{"formula": "P21/c monoclinic HfO2 with 3.12% Gd and 3.12% Sc cation-site substitution and 1.56% compensating O-site vacancies", "case": "fully relaxed, single Hf30GdScO63 SQS", "xc": "PBEsol", "remark": "not checked against measurements", "total energy relative to the ferroelectric orthorhombic phase (Pca21) [meV per formula unit]": -54.1}
{"formula": "B-doped wurtzite AlN with B on 8.33% of cation sites", "case": "zero pressure, single Al44B4N48 SQS realization, lowest switching path found with all atoms free to move independently, 48 f.u.", "xc": "r2SCAN+rVV10", "remark": "not checked against measurements", "polarization reversal barrier [meV per formula unit]": 85.0}
{"formula": "Pd_4 on monolayer h-BN", "case": "unreacted with the surface", "xc": "HSE06+D3(BJ)//r2SCAN+rVV10", "remark": "the same calculation in r2SCAN+rVV10 missed its lab check; the program warned about an electronic state", "energy of the heaped or upright form less the flat-lying form [eV]": -1.36}
{"formula": "5-layer stack of MoS2 in AbA CaC AcA CaC AcA stacking", "case": "sites labeled bottom to top, uppercase for anions and lowercase for cations", "xc": "r2SCAN+rVV10", "remark": "not checked against measurements", "conduction-band minimum (CBM) located 0.53 of the way from Γ to K, measured from the upper-surface vacuum level [eV]": -4.421, "wavefunction weight on layer 1 from the bottom at the conduction band edge Ec [%]": 4, "wavefunction weight on layer 2 from the bottom at the conduction band edge Ec [%]": 21, "wavefunction weight on layer 3 from the bottom at the conduction band edge Ec [%]": 35, "wavefunction weight on layer 4 from the bottom at the conduction band edge Ec [%]": 29, "wavefunction weight on layer 5 from the bottom at the conduction band edge Ec [%]": 10}